{"compound": "near-interface N dangling bond with mixed back bonds (two Ga, one Al) for Si₃N₄ on polar-oriented Al₀.₂₅Ga₀.₇₅N", "system": "1.0 Å into the Al0.25Ga0.75N from interface 2, the N face, (000-1), of Al0.25Ga0.75N against Si3N4, total charge +1, reaction: N-H + H on an anion → bare N + H2", "method": "r2SCAN", "remark": "one path at one site in one model; the bonds that change differ from those named; the end was held apart, and is no minimum; the path dips below its start; a lower spin state wasn't relaxed; not checked against measurements", "EFS − EIS [eV]": 4.03}
{"compound": "ordinary Si–Si bond in the vicinity of the Si(001)/Si₄O₅N₂ interface", "system": "1.0 Å into the Si from interface 1, total charge +1, reaction: among the atoms of Si-H-Si, a step that breaks Si-H and Si-H and forms Si-Si and O-H", "method": "HSE06", "remark": "one path at one site in one model; the products have a lower arrangement; not checked against measurements", "EFS − EIS [eV]": 1.26}
{"compound": "normal Si–Si bond in the vicinity of the Si₀.₅Ge₀.₅(001)/SiO₂ interface (Si₀.₅Ge₀.₅ at the in-plane lattice constant of Si)", "system": "1.6 Å into the Si0.5Ge0.5 from interface 1, total charge 0, reaction: among the atoms of Si-Si + H2O, a step that breaks Si-Si and O-H and forms Si-O, Si-H and Si-O", "method": "HSE06", "remark": "one path at one site in one model; not checked against measurements", "EFS − EIS [eV]": 0.33}
{"compound": "ordinary Si–Si bond in the vicinity of the Si(001)/SiO₂ interface", "system": "0.2 Å into the amorphous SiO2 from interface 2, total charge 0, reaction: Si-Si + HF → Si-F + H-Si", "method": "HSE06", "remark": "one path at one site in one model; not checked against measurements", "EFS − EIS [eV]": -1.16}
{"compound": "a Si dangling bond (backed by one Ge, one O and one Si) near the interface of HfO2/SiO2 on Si0.75Ge0.25(001) strained to Si", "system": "0.6 Å into the Si0.75Ge0.25 from interface 1, the upper (001) face of Si0.75Ge0.25 against SiO2, total charge 0, reaction: among the atoms of Si-Cl + H2O, a step that breaks Si-Cl and O-H and forms Si-O, Hf-Cl and O-H", "method": "r2SCAN+rVV10", "remark": "one path at one site in one model; not checked against measurements", "EFS − EIS [eV]": -1.99}
{"compound": "Si dangling bond backed by three Si atoms near the interface of SiO₂ on Si₀.₇₅Ge₀.₂₅(001) under strain to Si", "system": "0.8 Å into the Si0.75Ge0.25 from interface 2, total charge 0, reaction: Si-H → bare Si + H in a nearby bond", "method": "HSE06", "remark": "one path at one site in one model; the products have a lower arrangement; this method missed its lab check", "EFS − EIS [eV]": 1.91}
{"compound": "an As dangling bond (backed by one Al, one Ga and one In) near the interface of Al2O3 on As-terminated In0.5Ga0.5As(001)", "system": "1.0 Å into the In0.5Ga0.5As from interface 2, the lower As-terminated (001) face of In0.5Ga0.5As against Al2O3, total charge 0, reaction: As-H + H2O → As-OH + H2", "method": "HISS", "remark": "one path at one site in one model; an end point may not be fully relaxed; the path dips below its start; not checked against measurements", "EFS − EIS [eV]": 1.25}
{"compound": "oxygen vacancy (V_O) close to the interface between amorphous HfO₂ and amorphous InGa₃Zn₂O₈", "system": "0.7 Å into the amorphous InGa3Zn2O8 from interface 1, total charge 0, reaction: the O vacancy + H2 → 2 H on its cations", "method": "r2SCAN", "remark": "one path at one site in one model; an end point may not be fully relaxed; the products have a lower arrangement; not checked against measurements", "EFS − EIS [eV]": 1.00}